Computed values

Task: estimate the r2SCAN result for the neutral Ca vacancy (V(Ca)) (next to 2 Ag, 6 Ca and 6 Pd) in AgPd₅Ca₆ (#65) (36-atom supercell, elemental reference states).
Answer: defect formation energy 1.59 eV

Q: What does HSE06 give for the neutral Ge vacancy (V(Ge)) (9-fold site) in Sc₄Y₂Ge₃O₂ (#139) (33-atom supercell, elemental reference states) (remark: doubtful: it includes the strain energy of another functional's geometry)?
A: The defect formation energy is 3.62 eV.

Task: estimate the HSE06 result for a neutral Si vacancy (site 4 of 4) in Nb4IrPd3Si4 (Pm) (24-atom cell, from the pure elements) (remark: doubtful: it includes the strain energy of another functional's geometry).
Answer: defect formation energy 3.37 eV

Q: What does r2SCAN+SOC give for a neutral Cu-on-Ag antisite in W2Ag2CuAl3 (P4mm) (32-atom cell, from the pure elements) (remark: doubtful: it includes the strain energy of another functional's geometry)?
A: The defect formation energy is -0.40 eV.

Task: estimate the MS-B86bl result for a neutral Bi vacancy (site 1 of 3) in ScBi3S6 (P21/m) (40-atom cell, from the pure elements) (remark: doubtful: it includes the strain energy of another functional's geometry).
Answer: defect formation energy 2.03 eV

Task: estimate the MACE-MPA-0 (machine-learned potential) result for the neutral Mo vacancy (Vac(Mo)) (next to 5 Mo and 3 V) in Mo₆V (#166) (Mo-rich limit, 28-atom supercell).
Answer: defect formation energy 3.29 eV

Task: estimate the LDA result for the neutral Cr vacancy (V(Cr)) (site 1 of 2) in Cr₂MnGeSe₆ (#146) (30-atom supercell, elemental reference states) (remark: doubtful: it includes the strain energy of another functional's geometry).
Answer: defect formation energy 1.84 eV

Task: estimate the r2SCAN result for a neutral Pd vacancy (12-fold site) in Pd7AgSe2 (I4/mmm) (30-atom cell, from the pure elements).
Answer: defect formation energy 1.33 eV

Task: estimate the PBEsol result for the neutral B vacancy (V(B)) in PuB₂C (#166) (24-atom supercell, elemental reference states).
Answer: defect formation energy 3.17 eV

Task: estimate the PET-OMat-S (machine-learned potential) result for neutral antisite Zn on the Al sublattice (Zn(Al)) in Al₂ZnPd₄La (#166) (32-atom supercell, elemental reference states).
Answer: defect formation energy 0.68 eV

Task: estimate the PBEsol result for the neutral La vacancy (V(La)) (site 2 of 3) in La₄Sb₃O₄ (#5) (33-atom supercell, elemental reference states).
Answer: defect formation energy 6.22 eV

Task: estimate the r2SCAN+D3(BJ) result for the neutral Mg vacancy (V(Mg)) in AuMgF₅ (#2) (28-atom supercell, elemental reference states).
Answer: defect formation energy 13.07 eV

Task: estimate the PBEsol result for the neutral vanadium vacancy (Vac(V)) in MoV₂Ge₆ (#21) (36-atom supercell, elemental reference states).
Answer: defect formation energy 1.97 eV

Q: What does PBEsol give for the neutral Mg vacancy (V(Mg)) in HgCd₂MgS₄ (#6) (32-atom supercell, elemental reference states)?
A: The defect formation energy is 5.54 eV.

Task: estimate the PET-OMat-S (machine-learned potential) result for the neutral Ti vacancy (V(Ti)) (5-fold site) in Ti₄N₃ (#139) (Ti-rich limit, 35-atom supercell).
Answer: defect formation energy 4.08 eV

Task: estimate the r2SCAN+SOC result for the neutral Sc vacancy (V(Sc)) (8-fold site) in AuPt₂Sc₃ (#123) (24-atom supercell, elemental reference states) (remark: doubtful).
Answer: defect formation energy 2.96 eV

Task: estimate the HSE06 result for the neutral Gd vacancy (V(Gd)) (site 3 of 4) in Gd₄Ba₃O₉ (#146) (32-atom supercell, elemental reference states) (remark: doubtful: it includes the strain energy of another functional's geometry).
Answer: defect formation energy 13.52 eV

Task: estimate the PBEsol result for the neutral Ba vacancy (V(Ba)) (site 1 of 2) in Hf₂YBa₃O₉ (#164) (30-atom supercell, elemental reference states).
Answer: defect formation energy 9.16 eV

Q: What does PBEsol give for the neutral Pt vacancy (V(Pt)) in Cu₂PtRh (#123) (32-atom supercell, elemental reference states)?
A: The defect formation energy is 1.74 eV.

Q: What does SCAN give for the neutral Cs vacancy (V(Cs)) (10-fold site) in Cs₄SSe (#166) (24-atom supercell, elemental reference states) (remark: doubtful: it includes the strain energy of another functional's geometry)?
A: The defect formation energy is 2.71 eV.

Q: What does r2SCAN give for a neutral Sn vacancy in a sheet of InSnSe3 (30-atom cell, from the pure elements)?
A: The defect formation energy is 1.51 eV.

Task: estimate the HSE06 result for a neutral N interstitial in PdCu3 (P63/mmc) (24-atom cell, Pd-rich) (remark: doubtful: it includes the strain energy of another functional's geometry).
Answer: defect formation energy 2.18 eV

Q: What does PET-OMat-S (machine-learned potential) give for neutral antisite Pt on the Se sublattice (Pt(Se)) (site 9 of 9) in Pt₄VSSe₉ (#156) (45-atom supercell, elemental reference states) (remark: doubtful: it includes the strain energy of another functional's geometry)?
A: The defect formation energy is 1.29 eV.

Q: What does SevenNet-l3i5 (machine-learned potential) give for a neutral K interstitial in KNaTiF6 (P312) (27-atom cell, from the pure elements)?
A: The defect formation energy is -1.54 eV.